DFT results

Crystal, Space group, System, Functional, Remark, Result
orthorhombic SnZnCdO4, "Pmma, no. 51", -, GGA-PBE, doubtful, mh* (harmonic average over directions) 3.159 m_e
monoclinic AlScCu2O4, "P2/m, no. 10", -, LDA, doubtful, mh* (harmonic average over directions) 1.187 m_e
rhombohedral Ge5Si9, "R3m, no. 160", +1.5% uniaxial strain along [0001], GFN1-xTB (tight binding), -, mh* (harmonic average over directions) 0.227 m_e; E(ε) − E(0) 2.022 meV/atom; stress along the uniaxial loading direction (positive for tension) 1.891 GPa
ZnSiO3, C2/m, -1.5% uniaxial strain along [010], GGA-PBEsol, doubtful, mh* (harmonic average over directions) 1.191 m_e